Simulation summary

With r2SCAN, we obtain for TiVW (Imma) a first-neighbor distance r(V–V) of 2.54 angstrom, a nearest-neighbour bond length d(V–W) of 2.56 angstrom and a nearest-neighbour bond length d(Ti–W) of 2.99 angstrom.

Calculations on Na₂VAs₂ (No. 72) with r2SCAN yield a nearest-neighbour bond length d(V–As) of 2.40 angstrom and a nearest-neighbour bond length d(Na–As) of 3.02 angstrom.

Calculations on SbOF₃ (No. 19) with r2SCAN yield a nearest-neighbour bond length d(Sb–F) of 1.86 angstrom and a nearest-neighbour bond length d(Sb–O) of 1.90 angstrom.

Calculations on FeCo2 (I4/mmm) with r2SCAN yield a nearest-neighbour bond length d(Fe–Co) of 2.44 angstrom.

Calculations on Rh₄PdPt₅ (No. 123) with r2SCAN yield a nearest-neighbour bond length d(Rh–Pt) of 2.73 angstrom, a first-neighbor distance r(Pd–Pd) of 2.74 angstrom and a first-neighbor distance r(Pt–Pt) of 2.74 angstrom.

With r2SCAN, we obtain for Mg₂Pd₃Sn₂ (No. 160) a nearest-neighbour bond length d(Mg–Pd) of 2.69 angstrom and a nearest-neighbour bond length d(Pd–Sn) of 2.72 angstrom.

Calculations on NiPd₃O₆ (No. 65) with r²SCAN+U yield a nearest-neighbour bond length d(Pd–O) of 1.94 angstrom and a nearest-neighbour bond length d(Ni–O) of 2.12 angstrom.

With r2SCAN, we obtain for Nd₃B₂N₄ (No. 71) a nearest-neighbour bond length d(B–N) of 1.47 angstrom and a nearest-neighbour bond length d(Nd–N) of 2.48 angstrom.